Calculated properties

DFT-PBE predicts that Ta2O5 (Cmmm) (-1.5% uniaxial strain parallel to [100]) (remark: doubtful) has a conduction-band effective mass of 0.42 m_0.

DFT-PBEsol gives monoclinic HfO2 (P2_1/c) (ε_biax = +0.75% in the (001) plane) a conduction-band effective mass of 1.30 m_0.

DFT-PBEsol predicts that PbSi5C6 (Cm) has a conduction-band effective mass of 0.32 m_0.

vdW-DF-cx gives TiO2(B) (C2/m) (+1.5% strain along the [010] axis, no transverse cell relaxation) a conduction-band effective mass of 2.15 m_0. As measured, unstrained TiO2 (anatase, I41/amd) has an electron mass of 1 m_e (smallest effective mass, slightly oxygen-deficient).

DFT-PBE gives Ba2ZrPbO6 (Fm-3m) a conduction-band effective mass of 0.37 m_0.

DFT (LDA) predicts that HfGeTi2O8 (Pmm2) (+1.5% shear strain between [010] and [001]) has a conduction-band effective mass of 0.57 m_0.

rev-vdW-DF2 gives Sn3GeO4 (P2_1) (ε_biax = -1% in the (010) plane) a conduction-band effective mass of 0.36 m_0.

DFT (LDA) predicts that InGaSe2 (P-3m1) (-2.4% biaxial strain in the (0001) plane) has a conduction-band effective mass of 0.10 m_0.

GFN1-xTB (tight binding) gives BN (Fmm2) (-3% strain along the [010] axis, no transverse cell relaxation) a conduction-band effective mass of 0.93 m_0.

DFT-PBEsol gives GeHf2O6 (C222) a conduction-band effective mass of 0.64 m_0.

DFT-PBE predicts that GaAlAsP (Pm) (-4.5% strain along the [010] axis, no transverse cell relaxation) has a conduction-band effective mass of 0.30 m_0.

DFT-PBE gives InGa4AlN6 (Cm) a conduction-band effective mass of 0.14 m_0.

DFT (r2SCAN) gives olivine Mg2SiO4 a conduction-band effective mass of 0.42 m_0.

DFT-PBE predicts that CaSnZr2O6 (P4/mmm) has a conduction-band effective mass of 0.72 m_0.

DFT-PBEsol gives Ca5CdO6 (Cm) (+1.5% uniaxial strain parallel to [100]) a conduction-band effective mass of 0.42 m_0.

DFT-PBE gives BaLi2SnSe4 (I-42m) a conduction-band effective mass of 0.46 m_0.

DFT-PBE gives Ge2N2O (Imm2) (+3% uniaxial strain parallel to [010]) a conduction-band effective mass of 0.33 m_0.

mBJ gives Hf2TiO6 (Immm) (remark: doubtful) a conduction-band effective mass of 2.16 m_0.

DFT (LDA) gives Sc7InN8 (C2/m) a conduction-band effective mass of 0.27 m_0.

PBE+D3(BJ) gives Mg2H2SnO5 (Imm2) a conduction-band effective mass of 0.47 m_0.

DFT-PBE predicts that BaPbZrHfO6 (Pmmm) (remark: doubtful) has a conduction-band effective mass of 0.63 m_0.

PW91 gives ZrPtGe (F-43m) a conduction-band effective mass of 1.14 m_0.

DFT-PBEsol predicts that GeSc2Se2Te2 (I-4m2) (+2% biaxial strain in (001), no Poisson relaxation) has a conduction-band effective mass of 0.47 m_0.

DFT-PBEsol predicts that KScTi2O6 (Amm2) has a conduction-band effective mass of 2.07 m_0.

DFT-PBEsol gives KAuTe5 (Ibam) a conduction-band effective mass of 0.34 m_0.

DFT-PBEsol gives a 2D slab of BiSbS3 a conduction-band effective mass of 0.15 m_0.

DFT-PBE predicts that theta-Al2O3 has a conduction-band effective mass of 0.37 m_0.

WC gives SrCaSn2O6 (P4/mmm) a conduction-band effective mass of 0.19 m_0.

DFT-PBE predicts that HfTiO4 (Pmmm) (+1.5% uniaxial strain along [010], other dimensions held) (remark: doubtful) has a conduction-band effective mass of 1.02 m_0.

DFT-PBEsol gives ZnAl6SiN8 (Pm) a conduction-band effective mass of 0.33 m_0.

WC predicts that sinoite (Si2N2O) (+3% biaxial strain in (100), no Poisson relaxation) has a conduction-band effective mass of 0.52 m_0.

DFT-PBEsol gives PbHf2SiO8 (Imm2) a conduction-band effective mass of 0.28 m_0.